{"compound": "P21/c-phase HfO2 doped with tantalum (12.5% of cation sites), charge-balanced by cation vacancies (3.12% of cation sites)", "system": "fully relaxed, single Hf27Ta4O64 SQS", "method": "HSE", "remark": "not checked against measurements", "average ion-clamped dielectric constant ε∞": 4.33}
{"compound": "polar orthorhombic (Pca21) HfO2 with Y on 6.25% of the cation sites and compensating vacancies on 1.56% of the O sites", "system": "stress-free, one quasi-random Hf30Y2O63 cell", "method": "r²SCAN", "remark": "not checked against measurements", "average ion-clamped dielectric constant ε∞": 4.64}
{"compound": "Hf0.5Zr0.5O2 (T phase, P42/nmc symmetry)", "system": "in-plane lattice fixed to the polar phase's (011) plane at -1% biaxial strain, most stable orientation of this phase, one Hf16Zr16O64 special quasirandom structure", "method": "r²SCAN+rVV10", "remark": "not checked against measurements", "average ion-clamped dielectric constant ε∞": 4.93}
{"compound": "monoclinic (P21/c) ZrO2 with Al on 12.5% of the cation sites, Si on 6.25% of the cation sites and compensating vacancies on 3.12% of the O sites", "system": "stress-free, one quasi-random Zr26Al4Si2O62 cell", "method": "r²SCAN+rVV10", "remark": "not checked against measurements", "average ion-clamped dielectric constant ε∞": 4.53}